Formula, Space group, Case, Method, Remark, Result
amorphous In-Ga-Zn-O (In:Ga:Zn = 1:4:1), -, "O atom (bonded to 3 Ga; 3.31 Å from the defect) at an O vacancy holding one H (charge -1; as H on metal; the missing O was bonded to 2 Ga and 1 Zn; nearest metals Ga at 1.3 Å, Ga at 1.7 Å, Zn at 2.1 Å, Ga at 3.0 Å and Ga at 3.5 Å)", r2SCAN, "such values missed their lab check; a learned potential made the glass; metals trap two of the electrons, and in HSE06 such forms are almost never as stable as charge +1", C_Q (e²qQ/h) of ¹⁷O 5.90 MHz; quadrupolar asymmetry 0.30
"dried amorphous SiO2, with strained, exposed Si and 1.4 free OH per nm²", -, "Hf atom (bonded to 10 C and 2 Cl, and to O of the surface) of intact adsorbed HfCp2Cl2, coverage 0.69 per nm²", PBEsol ΔSCF on r2SCAN+rVV10 geometries, "its lab check passed, but had no case like this; one small patch, and a learned potential made the glass; the surface is metastable, as it has a lower form; its calibration, in a metal, may not carry over; less sure for a transition metal in a compound", "Hf 4f7/2 binding energy (referenced to the vacuum level of the adsorbate-free surface, calibrated to one measured line) 22.75 eV"
reaction Ru(Me-amd)(CO)* → Ru(CO)* + Me-amd* on Ru(10-15) precovered with 11.8 O per nm², -, "1.35 nm² cell, Me-amd: N,N'-dimethylacetamidinate", r2SCAN+rVV10//rev-vdW-DF2, "the same calculation in rev-vdW-DF2 missed its lab check on clean surfaces' barriers; the layer rearranges into a higher form than its reference, and a lower one may exist; the saddle has no imaginary mode on a rigid slab; the search may have missed a lower arrangement of the layer; DFT didn't follow the whole path", "Ea of the reverse step, with the products adsorbed apart as the reference 2.89 eV"
tetragonal MoSi2(110) ∥ TiN(001) coincidence interface with Al on an Mo site, -, "one impurity atom per 1.06 nm², near-coincidence match of 6:12 surface cells, in-plane rotation 1.7°, misfit accommodated by straining TiN 2.7% and -3.8%", r2SCAN, "not checked against measurements; an idealized interface, with no sites tried inside the TiN; a lower, rearranged form isn't counted", surface segregation energy of a substitutional solute from bulk MoSi2 onto the MoSi2 fracture surface (< 0 when bound) -3.23 eV
hafnium zirconate (HfZrO4), Pc, "N substitutional on O (N_{O}), on the O sublattice with 2 Hf and 2 Zr neighbours, average bond length 2.19 Å, total magnetization 0 μB for q = +7 and 1 μB for q = +6, in a metastable structure at q = +6", HSE06 + one-dimensional multiphonon theory, "it has rearranged away from the named sites; one charge is never the lowest (negative U); an unsure charge correction; a lower structure may be missing; from an extrapolated curve; near or past the s-wave limit, so it only shows fast capture; such values missed their lab check badly, and real capture can be far faster", "direct NMP electron capture cross section, 300 K, charge state +7 1.5e-14 cm²; direct NMP electron capture cross section, 150 K, charge state +7 1.2e-14 cm²; direct NMP electron capture cross section, 450 K, charge state +7 2.4e-14 cm²; electron trapping coefficient at 300 K via direct multiphonon emission, trap charge state +7 prior to capture 1.3e-07 cm³/s; Ea of the electron capture cross section around 300 K, defect initially in charge state +7 0.02 eV"
amorphous gallium zinc oxide with an atomic Ga:Zn ratio of 1:2, -, "Zn atom (bonded to 4 O; 2.57 Å from the defect) at interstitial H (charge -1; as a hydroxyl; nearest metals Zn at 2.5 Å, Zn at 2.6 Å, Ga at 2.7 Å, Zn at 2.7 Å and Ga at 2.7 Å)", r2SCAN, "such values missed their lab check; a learned potential made the glass; metals trap two of the electrons, and in HSE06 such forms are almost never as stable as charge +1; includes a lasting rearrangement of the glass", ⁶⁷Zn NQCC (C_Q) -10.1 MHz; quadrupolar asymmetry 0.49
a single Co adatom at a close-packed step of Ir(100), -, -, transition-state theory on r2SCAN+rVV10, this method missed its lab check on barriers, ledge-diffusion hop rate per path along the step bottom at 25 °C 1.7 s⁻¹; ledge-diffusion hop rate per path along the step bottom at 100 °C 570 s⁻¹; ledge-diffusion hop rate per path along the step bottom at 250 °C 450000 s⁻¹; ledge-diffusion hop rate per path along the step bottom at 400 °C 1.8e+07 s⁻¹
"aqueous conversion of [Pb(C3H4N2)2(H2O)2]²⁺ (distorted seesaw, singlet, ligand bound by 2 ring N, protonated at ring N ×2) to [Pb(C3H4N2)2(H2O)3]²⁺ (square pyramidal, singlet, ligand bound by 2 ring N, protonated at ring N ×2)", -, "balanced by liquid water; ligand, in any protonation state: imidazole", PBE0-D3(BJ)/SMD//B3LYP-D4 with no outer waters, not checked against measurements, standard Gibbs free energy change at 25 °C 5.5 kJ/mol
gaseous MgCpCl, -, name: chloro(cyclopentadienyl)magnesium, binary-encounter-Bethe (BEB) theory on Hartree-Fock orbitals with an ωB97M-V threshold, not checked against measurements, 10 eV total electron ionisation (EI) cross-section 0.248 Å²; 12 eV total electron ionisation (EI) cross-section 1.07 Å²; 15 eV total electron ionisation (EI) cross-section 2.94 Å²; 20 eV total electron ionisation (EI) cross-section 6.46 Å²; 30 eV total electron ionisation (EI) cross-section 11.4 Å²; 50 eV total electron ionisation (EI) cross-section 15.3 Å²
beta-trisilicon tetranitride, -, "Ge-C pair (Ge_{Si}–C_{Si}), spin-polarized, total moment 1 μB at charge state +1 and 0 μB at charge state 0, not the lowest-energy structure but a metastable one at charge state 0", HSE06, such values missed their lab check, Franck–Condon relaxation energy in charge state 0 after a vertical transition from charge state +1 1.54 eV
gaseous InMe2(OPh), -, name: dimethyl(phenoxo)indium, binary-encounter-Bethe (BEB) theory on G0W0 levels//ωB97X-D3(BJ), not checked against measurements, Maxwell-averaged electron ionisation rate coefficient ⟨σv⟩ at Te = 2 eV 1.1e-15 m³/s; Maxwell-averaged electron ionisation rate coefficient ⟨σv⟩ at Te = 3 eV 7.2e-15 m³/s; Maxwell-averaged electron ionisation rate coefficient ⟨σv⟩ at Te = 5 eV 4.1e-14 m³/s; Maxwell-averaged electron ionisation rate coefficient ⟨σv⟩ at Te = 10 eV 2e-13 m³/s
monoclinic HfO2, P21/c, "Ca on Hf's site next to interstitial H, charge 0, spin 1/2, about C1 symmetry, nucleus: Hf with 7 O at 2.05 to 2.28 Å, 2.12 Å from the atom with the most spin", DD-PBE0 on HSE06 geometries, this charge is never the stable one, net spin within the atom's Voronoi cell -0.007 electrons
amorphous In-Ga-Zn-O (In:Ga:Zn = 1:2:1), -, "O atom (bonded to 1 In and 2 Ga; 3.83 Å from the defect) at an O vacancy (charge +2; the missing O was bonded to 2 Ga and 1 Zn; nearest metals Ga at 1.9 Å, Zn at 2.3 Å, Ga at 2.6 Å, Zn at 3.2 Å and Zn at 3.2 Å)", r2SCAN, such values missed their lab check; a learned potential made the glass, C_Q (e²qQ/h) of ¹⁷O 5.00 MHz; quadrupolar asymmetry 0.54
ligand exchange [In(C5H7O2)(H2O)4]²⁺ + C5H7O2⁻ ⇄ [In(C5H7O2)2(H2O)2]⁺ + 2 H2O in aqueous medium, -, "ligand, in any protonation state: acetylacetonate", ωB97M-V/SMD//B3LYP-D4 with 12 explicit outer waters, this method missed its lab check; the method's mean absolute error on like measurements is 2.5 log units, log10 K_assoc at T = 25 °C 7.0; ΔG°_rxn(25 °C) -40.2 kJ/mol
the gas-phase ligand exchange SiF4 + SiH2I2 → SiF3I + SiH2FI, -, -, transition-state theory with Eckart tunneling on ωB97M-V//ωB97X-D3(BJ), not checked against measurements, high-pressure-limit log₁₀(reaction efficiency per collision) at 100 °C -27.6; high-pressure-limit log₁₀(reaction efficiency per collision) at 200 °C -22.8; high-pressure-limit log₁₀(reaction efficiency per collision) at 300 °C -19.6; high-pressure-limit log₁₀(reaction efficiency per collision) at 400 °C -17.4
"Ge(100)-(2×1), with one OH and one H on each dimer, and every OH on the same side of the row", -, "N atom (in C4H12NSi; bonded to 2 C and Si; accepting an H bond from O) of the adsorbed product of the step O-H* + SiH2(NEt2)2 → O-SiH2(NEt2)* + HNEt2, coverage 0.78 per nm²", HSE06 ΔSCF on r2SCAN+rVV10 geometries, not checked against measurements; the product may have lower forms, shift in N 1s binding energy relative to N bonded to 2 C and Si in the gas-phase SiH2(NEt2)2 molecule -0.26 eV
gaseous Cu(Me-amd)2, -, "name: bis(N,N'-dimethylacetamidinato)copper", binary-encounter-Bethe (BEB) theory on G0W0 levels//ωB97X-D3(BJ), not checked against measurements, 8 eV total electron ionisation (EI) cross-section 0.258 Å²; 10 eV total electron ionisation (EI) cross-section 1.21 Å²; 12 eV total electron ionisation (EI) cross-section 2.73 Å²; 15 eV total electron ionisation (EI) cross-section 5.89 Å²; 20 eV total electron ionisation (EI) cross-section 13.3 Å²; 30 eV total electron ionisation (EI) cross-section 24.1 Å²
Al4Sb3As, P-43m, "vanadium substitutional on Al, atomically ordered alloy", r2SCAN+rVV10, -, "unpaired electron number in the q = 0 state 2; unpaired electron number in the q = -1 state 3; V site-projected magnetic moment inside the PAW augmentation sphere, defect charge 0 2.09 Bohr magnetons; V site-projected magnetic moment inside the PAW augmentation sphere, defect charge -1 2.48 Bohr magnetons"
elemental silicon-I, -, "F-Se pair (F_{i}–Se_{Si}), charge 0, spin 1/2, about Cs symmetry, nucleus: Si with 1 F at 1.62 Å and 3 Si at 2.32 to 2.33 Å, 4.44 Å from the atom with the most spin", r2SCAN on HSE06 geometries, probably depends on the cell's size; sensitive to the k-mesh, net spin within the atom's Voronoi cell 0.018 electrons
reaction Cu(hfac)(cod)* → Cu(cyclo[CH2CH2CHCHCH2CHCHCH])(hfac)* + H* on Al-terminated θ-CuAl2(001) precovered with 13.7 H per nm², -, "1.83 nm² cell, cod: 1,5-cyclooctadiene, hfac: hexafluoroacetylacetonate", harmonic transition-state theory on optB88-vdW//rev-vdW-DF2, "the same calculation in rev-vdW-DF2 missed its lab check on clean surfaces' barriers; the surface itself rearranges; the layer rearranges into a higher form than its reference, and a lower one may exist; may include a further rebuilding of the surface; any barrier to entering the layer is left out; may be too fast, as any rise to the separated fragments isn't counted", "log10(sr) at 300 °C, with sr the reactive sticking coefficient without blocking by the layer 0.0"
4H-carborundum, -, "Si-C pair (Si_{C}–C_{Si}), 4H polytype, charge +1, spin 1/2, on the hexagonal site of C and the quasi-cubic site of Si, about Cs symmetry, nucleus: C with 4 Si at 1.87 to 1.91 Å, 3.11 Å from the atom with the most spin, mean of 2 alike", r2SCAN on HSE06 geometries, in a test radical the isotropic part was over 25% off the all-electron value, "isotropic ¹³C hyperfine coupling constant 26.7 MHz; dipolar part of the ¹³C hyperfine interaction, (A∥ − A_iso)/2 12.5 MHz"
"surface-fluorinated α-Al2O3(0001), 15.3 F nm⁻²", -, "ligand transfer F* + SiCl4 → Cl* + SiFCl3, which hands Cl to a top Al atom (originally bonded to 3 O and 3 F; already with 2 Cl in place of as many F), cell area 1.37 nm²", r2SCAN+rVV10, -, qTS(Al) of the reacting atom (Bader) 2.51 e; qTS(F) of the reacting atom (Bader) -0.90 e; qTS(Si) of the reacting atom (Bader) 2.98 e; qTS(Cl) of the reacting atom (Bader) -0.75 e
Rh(acac)(cod) adsorbed on Rh(211) precovered with 11.2 B per nm², -, "1.78 nm² cell, acac: acetylacetonate, cod: 1,5-cyclooctadiene", RPBE//rev-vdW-DF2, the same calculation in rev-vdW-DF2 missed its lab check on clean surfaces; the surface itself rearranges; the clean surface was searched harder than the layer; it binds differently on the clean surface, "change in adsorbate binding energy from the clean surface (positive = weakened, negative = strengthened) 0.28 eV"
the reaction Al(C2H5)2(EtCp)* → Al(C2H5)2* + (EtCp)* on Al/Ir-terminated IrAl(110), -, -, harmonic transition-state theory on rev-vdW-DF2, "this method missed its lab check on barriers; an adsorbate's ring lies on the surface, and has nearly left its metal", log10 of the forward rate constant in s⁻¹ at 200 °C 5.9; log10 of the forward rate constant in s⁻¹ at 300 °C 7.2; log10 of the forward rate constant in s⁻¹ at 400 °C 8.2